Calculated properties

[r²SCAN] amorphous InGaZnO4 generated with a cooling rate of 270 K/ps, In atom (bonded to 5 O at 2.07 to 2.33 Å) (the higher in coupling of 2 such), no defects, quench #4 (remark: such values missed their lab check, which had only other elements; a learned potential made the glass): ¹¹⁵In C_Q = 422 MHz, electric field gradient asymmetry parameter = 0.47